r2SCAN meta-GGA predicts that WMoCo8Al2 (space group P3m1, trigonal) (remark: doubtful) has a mean atomic volume of 12 Å³/atom.
r2SCAN meta-GGA gives TiMoMgC (space group P63mc, hexagonal) a mean atomic volume of 15 Å³/atom.
r2SCAN meta-GGA predicts that LaIrAs (space group I41md, tetragonal) (-1.5% [100] uniaxial strain) has a mean atomic volume of 22 Å³/atom.
r2SCAN meta-GGA predicts that NaHSe (space group P21/m, monoclinic) has a mean atomic volume of 19 Å³/atom.